[DFT-HSE06] Ag2Hg3US6 (#12): calculated band gap = 1.20 eV
[r²SCAN+rVV10] C8H24F6N2Tc (#148): B_0 = 18 GPa
[DFT-r2SCAN] Sc2Ga2Al3 (#12): unscreened free-carrier plasma energy ħω_p = 4.24 eV, lowest principal unscreened plasma frequency = 3.53 eV, lowest plasmon frequency = 14.77 eV, solar absorptance of an opaque sample = 40 %, light transmittance τ_v of a 10 nm layer = 20 %, width of the hyperbolic region = 0.00 eV
[r²SCAN+rVV10] CsRbAs (#51): heat of formation = -0.47 eV per atom
[DFT-r2SCAN] SrPtAuIn2 (#129): atomic volume = 24.3 Å^3/atom
[DFT-r2SCAN] SrPd7Sb2P2 (C2/m): Drude plasma energy ħΩ_p = 4.30 eV, Fermi velocity v_F (rms) = 5.57 ×10⁵ m/s, resistivity–mean free path product (ρλ) = 15.3 ×10⁻¹⁶ Ω m², ω_p,min = 3.24 eV, largest principal plasma frequency = 4.74 eV, ρ × λ (best axis) = 12.5 ×10⁻¹⁶ Ω m²
[r²SCAN+U] Li3Mg2WO6 (#12): average Bader volume per Li atom = 3.0 Å^3, average Bader volume per Mg atom = 4.4 Å^3, average Bader volume per W atom = 9.5 Å^3, average Bader volume per O atom = 14.1 Å^3
[DFT-r2SCAN] TlSc3N2 (#194): thallium 6s density of states at the Fermi energy per eV per thallium atom = 0.039, thallium 6p density of states at the Fermi energy per eV per thallium atom = 0.25, scandium 3d density of states at the Fermi energy per eV per scandium atom = 0.49, nitrogen 2p density of states at the Fermi energy per eV per nitrogen atom = 0.025
[DFT-r2SCAN] LaY2MgO (#123): interband ε_2 at 3 eV = 7.2, interband ε_2 at 5 eV = 3.4
[DFT-r2SCAN] PuCo2Si2 (I4/mmm): electronic density of states at the Fermi level N(E_F) = 0.28 per eV per atom
[DFT-r2SCAN] Ca2Ni4InSi3 (P-4m2): real part of the dielectric constant at a wavelength of 633 nm = -5.8, imaginary part of the relative permittivity at 633 nm = 11
[DFT-r2SCAN] Y2AgAl (#51): electronic density of states at the Fermi level N(E_F) = 0.54 per eV per atom